Calculations on Ca2HfMnBi4 (P-4m2) (biaxially strained by +0.75% in the (001) plane) with PBEsol yield a lattice strain Δd/d0 of the (001) planes of -0.770 %.